{"compound": "MnP-type nickel monosilicide", "system": "at 4 GPa", "method": "r2SCAN meta-GGA", "density of states within about 0.2 eV of the Fermi level [states/eV per atom]": 0.250, "melting point [K]": 1344, "measured": "NiSi (Pnma) at ambient pressure: melting point = 992 °C (congruent)"}
{"compound": "Al2Se2Te", "space_group": "R3m, No. 160", "system": "on the lattice of Ga2Se2Te", "method": "DFT-LDA", "density of states within about 0.2 eV of the Fermi level [states/eV per atom]": 0.208}
{"compound": "La2CoCuSb4", "space_group": "P-4m2", "method": "DFT (PBEsol)", "density of states within about 0.2 eV of the Fermi level [states/eV per atom]": 0.692, "spin polarisation near the Fermi level [%]": -30.69, "largest spin moment on one atom [μB]": 0.684}
{"compound": "Co2NiIn", "space_group": "I4/mmm, No. 139", "system": "+2.4% biaxial strain in the (001) plane", "method": "r2SCAN meta-GGA", "density of states within about 0.2 eV of the Fermi level [states/eV per atom]": 0.803, "mean Fermi velocity [10⁵ m/s]": 3.449, "spin polarisation near the Fermi level [%]": -58.51, "largest spin moment on one atom [μB]": 1.826}
{"compound": "CoNi3Si4", "space_group": "Pm", "system": "+3% biaxial strain in the (100) plane", "method": "optB88-vdW", "density of states within about 0.2 eV of the Fermi level [states/eV per atom]": 0.299}
{"compound": "Ni2WSb", "space_group": "Fm-3m, No. 225", "method": "DFT (PBE)", "density of states within about 0.2 eV of the Fermi level [states/eV per atom]": 1.038, "mean Fermi velocity [10⁵ m/s]": 2.744, "spin polarisation near the Fermi level [%]": 14.95, "largest spin moment on one atom [μB]": 0.589}
{"compound": "HfNi2Si2", "space_group": "I4/mmm, No. 139", "method": "r2SCAN+rVV10", "density of states within about 0.2 eV of the Fermi level [states/eV per atom]": 0.483}
{"compound": "Pt2Ge", "space_group": "P63/mmc, No. 194", "method": "AM05", "remark": "doubtful: the k-mesh, or the interpolation on it, may be too coarse", "density of states within about 0.2 eV of the Fermi level [states/eV per atom]": 0.573}
{"compound": "yttrium monochloride (YCl)", "system": "2D sheet, +1.2% biaxial strain in its plane", "method": "DFT (PBEsol)", "density of states within about 0.2 eV of the Fermi level [states/eV per atom]": 1.684, "energy relative to the unstrained cell [meV/atom]": 2.550, "mean in-plane stress, positive in tension [N/m]": 0.862}
{"compound": "Pt6GeSi2", "space_group": "P-6, No. 174", "system": "-2% uniaxial strain along [0001]", "method": "SCAN", "density of states within about 0.2 eV of the Fermi level [states/eV per atom]": 0.189}
{"compound": "MoAs2", "space_group": "C2/m", "system": "+5.4% shear strain between [001] and [010]", "method": "DFT-LDA", "density of states within about 0.2 eV of the Fermi level [states/eV per atom]": 0.322, "energy relative to the unstrained cell [meV/atom]": 11.59, "shear stress [GPa]": 4.159}
{"compound": "ordered Ta0.5Nb0.5N", "space_group": "P4/mmm, No. 123", "method": "DFT (PBE)", "density of states within about 0.2 eV of the Fermi level [states/eV per atom]": 0.395, "mean Fermi velocity [10⁵ m/s]": 8.725}
{"compound": "Pt2PdGe2", "space_group": "Amm2, No. 38", "system": "at 2.5 GPa", "method": "DFT (PBE)", "density of states within about 0.2 eV of the Fermi level [states/eV per atom]": 0.395}
{"compound": "B2NP", "space_group": "R-3m, No. 166", "method": "rev-vdW-DF2", "density of states within about 0.2 eV of the Fermi level [states/eV per atom]": 0.269}
{"compound": "GeSn2", "space_group": "I-4m2", "method": "DFT (PBEsol)", "remark": "doubtful", "density of states within about 0.2 eV of the Fermi level [states/eV per atom]": 0.079}
{"compound": "Sn2S2SeTe", "space_group": "P3m1", "system": "-1% biaxial strain in the (0001) plane", "method": "PBE+D3(BJ)", "density of states within about 0.2 eV of the Fermi level [states/eV per atom]": 0.245, "energy relative to the unstrained cell [meV/atom]": 1.798, "mean in-plane stress, positive in tension [GPa]": -1.172}
{"compound": "Ag3Zn3CdSn", "space_group": "Pmm2, No. 25", "system": "+1.6% biaxial strain in the (100) plane, other dimensions held", "method": "r2SCAN meta-GGA", "remark": "doubtful: the k-mesh, or the interpolation on it, may be too coarse", "density of states within about 0.2 eV of the Fermi level [states/eV per atom]": 0.290}
{"compound": "zinc-blende iron mononitride", "space_group": "F-43m, No. 216", "system": "-1.6% uniaxial strain along [110]", "method": "DFT (PBEsol)", "density of states within about 0.2 eV of the Fermi level [states/eV per atom]": 0.647, "mean Fermi velocity [10⁵ m/s]": 3.680, "energy relative to the unstrained cell [meV/atom]": 1.748, "uniaxial stress, positive in tension [GPa]": -3.545}
{"compound": "manganese gallium nitride (Mn3GaN)", "space_group": "Pm-3m, No. 221", "system": "+1.5% biaxial strain in the (001) plane, other dimensions held", "method": "DFT (PBE)", "density of states within about 0.2 eV of the Fermi level [states/eV per atom]": 0.776, "spin polarisation near the Fermi level [%]": -28.21, "largest spin moment on one atom [μB]": 1.113, "energy relative to the unstrained cell [meV/atom]": 8.236, "mean in-plane stress, positive in tension [GPa]": 7.709, "measured": "unstrained Mn3GaN (cubic, Pm-3m): ordered moment = 2.34 μB (for Mn, 4.2 K)"}
{"compound": "Si3CGe2", "space_group": "P3m1, No. 156", "system": "-0.5% biaxial strain in the (10-10) plane", "method": "vdW-DF", "density of states within about 0.2 eV of the Fermi level [states/eV per atom]": 0.099}
{"compound": "AgIn4", "space_group": "C2/m, No. 12", "system": "on the lattice of CuIn4", "method": "DFT (PBEsol)", "density of states within about 0.2 eV of the Fermi level [states/eV per atom]": 0.426}
{"compound": "Ag2Cu3NiSn2", "space_group": "Pm, No. 6", "system": "+1% uniaxial strain along [001]", "method": "r2SCAN meta-GGA", "density of states within about 0.2 eV of the Fermi level [states/eV per atom]": 0.334}
{"compound": "B2 TiRu", "method": "DFT (PBEsol)", "density of states within about 0.2 eV of the Fermi level [states/eV per atom]": 0.251, "mean Fermi velocity [10⁵ m/s]": 7.346, "shear modulus (Hill average) [GPa]": 116.5, "Young's modulus (Hill average) [GPa]": 299.7, "elastic constant C11 [GPa]": 450.7, "elastic constant C12 [GPa]": 126.3}
{"compound": "VWO5", "space_group": "I4mm, No. 107", "system": "on the lattice of ZrWO5", "method": "DFT (PBE)", "density of states within about 0.2 eV of the Fermi level [states/eV per atom]": 0.394, "spin polarisation near the Fermi level [%]": 98.23, "largest spin moment on one atom [μB]": 1.159}
{"compound": "LiHgB2C2", "space_group": "P-3m1", "method": "DFT-LDA", "density of states within about 0.2 eV of the Fermi level [states/eV per atom]": 0.235}
{"compound": "cubic perovskite SrNbO3", "space_group": "Pm-3m, No. 221", "system": "-0.5% uniaxial strain along [110]", "method": "r2SCAN meta-GGA", "density of states within about 0.2 eV of the Fermi level [states/eV per atom]": 0.247}
{"compound": "FeCoB2", "space_group": "P21/m, No. 11", "system": "+1.5% uniaxial strain along [001]", "method": "DFT (PBEsol)", "density of states within about 0.2 eV of the Fermi level [states/eV per atom]": 0.660, "spin polarisation near the Fermi level [%]": -65.23, "largest spin moment on one atom [μB]": 1.036, "energy relative to the unstrained cell [meV/atom]": 1.126, "uniaxial stress, positive in tension [GPa]": 3.603}
{"compound": "CoRuAl2", "space_group": "P4/mmm, No. 123", "system": "at 6 GPa", "method": "DFT (PBE)", "density of states within about 0.2 eV of the Fermi level [states/eV per atom]": 0.518, "mean Fermi velocity [10⁵ m/s]": 4.166}
{"compound": "RuRh", "space_group": "R-3m, No. 166", "system": "-2.25% biaxial strain in the (11-20) plane", "method": "DFT (PBE)", "remark": "doubtful: the average over energy may be far from the value at the Fermi level itself, and can even change the other way", "density of states within about 0.2 eV of the Fermi level [states/eV per atom]": 1.045}
{"compound": "Li2AuBi", "space_group": "F-43m, No. 216", "method": "DFT (PBE)", "density of states within about 0.2 eV of the Fermi level [states/eV per atom]": 0.130}
{"compound": "NiCo5Pd2", "space_group": "P3m1, No. 156", "system": "+1.5% biaxial strain in the (0001) plane", "method": "DFT-LDA", "density of states within about 0.2 eV of the Fermi level [states/eV per atom]": 1.037, "spin polarisation near the Fermi level [%]": -51.59, "largest spin moment on one atom [μB]": 1.694, "energy relative to the unstrained cell [meV/atom]": 7.282, "mean in-plane stress, positive in tension [GPa]": 6.731}
{"compound": "InGa3N2As2", "space_group": "Pm", "system": "-0.5% uniaxial strain along [010]", "method": "WC", "density of states within about 0.2 eV of the Fermi level [states/eV per atom]": 0.120, "energy relative to the unstrained cell [meV/atom]": 0.137, "uniaxial stress, positive in tension [GPa]": -0.548}